Calculations on Sc<sub>4</sub>InN<sub>5</sub> (R-3m) (+1% strain along [11-20], no Poisson relaxation) with DFT (LDA) yield a harmonic average of the effective mass of holes over crystal directions of 0.378 m0, a strain energy of 1.382 meV per atom and a uniaxial stress (+ tensile, − compressive) of 4.268 GPa. Calculations on NaLiMg<sub>2</sub>F<sub>6</sub> (Amm2) with DFT-r2SCAN yield a harmonic average of the effective mass of holes over crystal directions of 2.307 m0. Calculations on Sr<sub>2</sub>HfSnO<sub>6</sub> (P4/mmm) with DFT-PBEsol (remark: doubtful) yield a harmonic average of the effective mass of holes over crystal directions of 1.273 m0. With DFT-r2SCAN, we obtain for Ti2PtNiGe2 (P-4m2) a harmonic average of the effective mass of holes over crystal directions of 0.699 m0. Calculations on FeSi-type RuSi (P213) with DFT-PBE (remark: doubtful: the gap is so narrow that the bands may be inverted) yield a harmonic average of the effective mass of holes over crystal directions of 1.411 m0. Calculations on Mg<sub>4</sub>Se<sub>3</sub>Te (P3m1) with DFT-r2SCAN yield a harmonic average of the effective mass of holes over crystal directions of 0.546 m0. In experiments on PbSe (Fm-3m), the hole mass is 0.34 m_e (300 K). With DFT-PBEsol, we obtain for rock-salt lead monoselenide (Fm-3m) a harmonic average of the effective mass of holes over crystal directions of 0.123 m0. With DFT-r2SCAN, we obtain for Sc<sub>2</sub>CaHfO<sub>6</sub> (R-3) (at 3 gigapascals) a harmonic average of the effective mass of holes over crystal directions of 3.255 m0. With DFT-r2SCAN, we obtain for TlSbO<sub>3</sub> (R-3) (fixed BiSbO<sub>3</sub> cell) a harmonic average of the effective mass of holes over crystal directions of 0.823 m0. Calculations on trimagnesium diphosphide (P-3m1) with DFT-PBEsol yield a harmonic average of the effective mass of holes over crystal directions of 0.296 m0, a Hill-averaged shear modulus G<sub>H</sub> of 30.17 GPa, an E<sub>VRH</sub> of 78.27 GPa, an elastic tensor component C<sub>11</sub> of 118.3 GPa and an elastic tensor component C<sub>12</sub> of 55.66 GPa. Calculations on BeBrCl (Pbam) (-3% strain along [001], no Poisson relaxation) with DFT (LDA) yield a harmonic average of the effective mass of holes over crystal directions of 2.344 m0. Calculations on Ti<sub>2</sub>N<sub>2</sub>O (Cmc2<sub>1</sub>) (+2% strain along [100], no Poisson relaxation) with DFT-PBE (remark: doubtful) yield a harmonic average of the effective mass of holes over crystal directions of 1.841 m0. With RPBE, we obtain for an ultrathin sheet of As<sub>2</sub>SeS<sub>2</sub> (isotropic in-plane strain of +2%) a harmonic average of the effective mass of holes over crystal directions of 1.055 m0. With TPSS, we obtain for hafnium zirconate (P2<sub>1</sub>/m) (-1.5% (010) biaxial strain) (remark: doubtful: the differences between the cells may be largely numerical noise or rounding) a harmonic average of the effective mass of holes over crystal directions of 1.647 m0. Calculations on Mg<sub>2</sub>CdIn<sub>2</sub>SiO<sub>8</sub> (Cm) (under biaxial strain of +1.6% in the (001) plane, other dimensions fixed) with DFT-r2SCAN (remark: doubtful) yield a harmonic average of the effective mass of holes over crystal directions of 2.352 m0. With DFT-r2SCAN, we obtain for LiBaLuTeO<sub>6</sub> (F-43m) a harmonic average of the effective mass of holes over crystal directions of 1.085 m0.